First-principles data

HfTaGe in Ima2, orthorhombic
functional: PBEsol
room-temperature resistivity: 30.3 micro-ohm cm